First-principles data

La2MnAlS6 (P4/mmm); DFT (PBEsol) (remark: doubtful); average DOS within approximately ±0.2 eV of the Fermi level: 0.156 states/eV per atom; DOS spin polarization near E<sub>F</sub>: -16.32 %; largest local magnetic moment (spin contribution): 3.167 Bohr magnetons